Calculated properties

crystal	case	functional	remark	core-level Ga 2p binding-energy shift (relative to its element's mean in the defect-free film) [eV]
low-density a-InGaZnO₄ (ρ = 5.24 g/cm³)	Ga atom (neighbours O at 1.84, 1.86 and 1.96 Å; H at 1.58 Å; nearest metal In at 2.80 Å; 1.58 Å from the defect) at an O vacancy holding two H (charge 0; as two H on metals; the missing O was bonded to 2 In and 1 Ga; nearest metals Ga at 1.8 Å, In at 2.3 Å, In at 2.4 Å, Ga at 3.2 Å and Ga at 3.4 Å)	r²SCAN ΔSCF	not checked against measurements; a learned potential made the glass	-0.09